Calculated properties

compound  system  functional  remark  defect level (0/-1) above E$_{V}$ of 4H-SiC [eV]  0/-1 transition level below the CBM of 4H-SiC [eV]  (0/-1) charge transition level above the VBM of amorphous SiO$_{2}$ [eV]  trap level (0/-1) below E$_{C}$ of a-SiO$_{2}$ [eV]
interstitial C near the interface of SiO2 on 4H-SiC(1-100)  0.6 Å into the amorphous SiO2 from interface 2, bonded to 1 O + 1 Si at charge +2, bonded to 3 Si at charge -2  HSE06  one site in one model; includes a wider rearrangement of the stack; this method missed its lab check  2.90  0.24  5.38  2.09